DFT results

* Pd8SiS [P-4], wavelength: 633, thickness: 10: DFT-PBEsol mean absorption of a small sphere in water from 400 to 700 nm 19.3 μm² per μm³, mean absorption of a small sphere in water from 700 to 1350 nm 4.6 μm² per μm³, mean ε2 of the transitions between bands from 800 to 2500 nm 48.3
* Rh2Ir [P63/mmc, No. 194], wavelength: 633, thickness: 10: DFT-PBEsol mean absorption of a small sphere in water from 400 to 700 nm 7.0 μm² per μm³, mean absorption of a small sphere in water from 700 to 1350 nm 1.5 μm² per μm³, mean ε2 of the transitions between bands from 800 to 2500 nm 90.1
* In6Ga [Pbcm, No. 57]: DFT-r2SCAN mean absorption of a small sphere in water from 400 to 700 nm 3.9 μm² per μm³
* TaCrGe [P-62m, No. 189], wavelength: 633, thickness: 10: DFT-PBEsol mean absorption of a small sphere in water from 400 to 700 nm 9.2 μm² per μm³, mean absorption of a small sphere in water from 700 to 1350 nm 3.2 μm² per μm³, mean ε2 of the transitions between bands from 800 to 2500 nm 39.3